DFT results

Calculations on the (100) surface of PdCrO4 in Cmmm (9.4 Å film) with PET-OMat-S (machine-learned potential) yield a surface energy γ of 0.79 J m-2.

Calculations on the (100) surface of NbRhNi in Amm2 (5.8 Å film) with HSE06 hybrid DFT (remark: doubtful: it includes the strain energy of another functional's geometry) yield a surface energy γ of 2.46 J m-2.

Calculations on a tetragonal BaCuAlSi2(100) slab in I-4m2 (4.3 Å slab) with DFT (PBEsol) yield a surface energy γ of 0.91 J m-2.

With r2SCAN meta-GGA, we obtain for K incorporated on the Na sublattice in triclinic Na2B2Se7 in P-1 (1 in every 8 substituted) an a-axis lattice constant of 6.813 Å, a unit-cell parameter b of 8.242 Å, a c-axis lattice parameter of 11.12 Å, an average of the 10 shortest interatomic distances from the doping site of 3.497 Å and a volume change per atom of 1.346 %.

Calculations on a neutral B interstitial defect in hexagonal HfPdZn4 in P6/mmm (cell size N_atoms = 36) with r2SCAN meta-GGA yield a displacement d_max of the most displaced host atom of 0.489 Å.

With vdW-DF-cx, we obtain for Sn incorporated on the Al sublattice in orthorhombic CuAlSTe in I212121 (1 in every 8 substituted) (remark: doubtful: it includes the strain energy of another functional's geometry) an energy of substitution of 1.80 eV.

Calculations on Fe incorporated on the Co sublattice in monoclinic Li2CoGeS4 in Pc (1 in every 4 substituted) with r2SCAN meta-GGA yield an a-axis lattice constant of 6.226 Å, a unit-cell parameter b of 6.539 Å, a c-axis lattice parameter of 9.988 Å, an average of the 4 shortest interatomic distances from the doping site of 2.317 Å and a volume change per atom of 0.406 %.

Calculations on H2AlCl5 in P1 with HSE06+D3(BJ) yield a computed Eg of 6.69 eV.

Calculations on Hg incorporated on the Au sublattice in monoclinic Hf4Pt3Au in Pm (1 in every 4 substituted) with HSE06 hybrid DFT (remark: doubtful: it includes the strain energy of another functional's geometry) yield an energy of substitution of 1.01 eV.

With DFT (PBEsol), we obtain for a neutral Zr-site vacancy (3-fold site) in monoclinic Zr4ZnO2 in P21/m (28-atom cell, μi = μi(pure element)) an energy of formation of 1.37 eV.

With WC, we obtain for Ti2C in I41/amd a N(E) within ~0.4 eV of EF of 0.520 states/eV per atom.

With HISS, we obtain for a (001) thin film of RuNiSi (film thickness ~10 Å, plane indexed on the ordered lattice) a N(E) within ~0.2 eV of EF of 0.403 states/eV per atom.